Calculated properties

PBEsol + Landauer transport gives W at the Σ9 symmetric tilt GB in fcc Ir with boundary plane (114) and tilt axis [1$\bar{1}$0] (substituting for Ir, 3.19 solute atoms per nm²) (remark: the same calculation in r2SCAN missed its lab check on pure metals' clean boundaries; a lower structure may exist; may not be converged) an added area-specific resistance vs. the undoped boundary of 0.166 fΩ m², a RA of 0.709 fΩ m², a R̄ of 59.4 % and an area-normalised Landauer conductance, G/A of 0.8382 ×10¹⁵ S/m².
LAK + Landauer transport predicts that Zn solute at the bcc Mo Σ7 (321)[$\bar{1}$11] STGB (substituting for Mo, 5.38 solute atoms per nm²) (remark: the same calculation in r2SCAN missed its lab check on pure metals' clean boundaries; may not be converged) has an added area-specific resistance vs. the undoped boundary of 0.456 fΩ m², a RA of 1.26 fΩ m², a R̄ of 59.1 % and an area-normalised Landauer conductance, G/A of 0.4696 ×10¹⁵ S/m².
LAK + Landauer transport gives nickel at the Σ3 (111) coherent twin boundary with a [1$\bar{1}$0] tilt axis in fcc aluminum (substituting for Al, 2.89 solute atoms per nm²) (remark: the same calculation in r2SCAN missed its lab check on pure metals' clean boundaries; the solute hardly binds there; the solute's site lies off the boundary plane; may not be converged) an added area-specific resistance vs. the undoped boundary of 0.082 fΩ m², a RA of 0.217 fΩ m², a R̄ of 22.9 % and an area-normalised Landauer conductance, G/A of 1.057 ×10¹⁵ S/m².
PBEsol with spin–orbit coupling + Landauer transport gives Cl at the Σ9 (114)[1$\bar{1}$0] symmetric tilt grain boundary in bcc W (interstitial, 2.35 solute atoms per nm²) (remark: the same calculation in r2SCAN missed its lab check on pure metals' clean boundaries; may not be converged) an added area-specific resistance vs. the undoped boundary of 0.36 fΩ m², a RA of 1.95 fΩ m², a R̄ of 61.2 % and an area-normalised Landauer conductance, G/A of 0.3133 ×10¹⁵ S/m².
r2SCAN + Landauer transport gives Mg substituting for Cu at the Σ5 (310)[001] symmetric tilt grain boundary in θ-CuAl2 (2.2 solute atoms per nm²) (remark: this method missed its lab check on pure metals' clean boundaries; may include another fault beside the boundary; may not be converged) an added area-specific resistance vs. the undoped boundary of 0.087 fΩ m², a RA of 0.589 fΩ m², a R̄ of 35.3 % and an area-normalised Landauer conductance, G/A of 0.5985 ×10¹⁵ S/m².
LAK + Landauer transport gives NiAl (CsCl-type) Σ7(321)[$\bar{1}$11] STGB with Cu substituted for Al (1.09 solute atoms per nm²) (remark: the same calculation in r2SCAN missed its lab check on pure metals' clean boundaries; may not be converged; the boundary changed form in its last relaxation) an added area-specific resistance vs. the undoped boundary of 0.027 fΩ m², a RA of 0.818 fΩ m², a R̄ of 46.0 % and an area-normalised Landauer conductance, G/A of 0.5629 ×10¹⁵ S/m².
PBEsol + Landauer transport gives B at the Σ3(112)[1$\bar{1}$0] symmetric tilt GB in fcc Cu (interstitial, 6.39 solute atoms per nm²) (remark: the same calculation in r2SCAN missed its lab check on pure metals' clean boundaries; the solute changed the boundary's structure; may not be converged) an added area-specific resistance vs. the undoped boundary of 0.205 fΩ m², a RA of 0.309 fΩ m², a R̄ of 25.8 % and an area-normalised Landauer conductance, G/A of 0.8372 ×10¹⁵ S/m².